Rb2LiAlCl6 (Fm-3m)
functional: PBEsol
remark: doubtful
harmonic average of the effective mass of holes over crystal directions: 1.244 m_e